- trigonal RhGe4 (space group P3_121, No. 152), (10-10) slab, 3.6 Å thick layer: DFT-r2SCAN E_surf 0.98 J m-2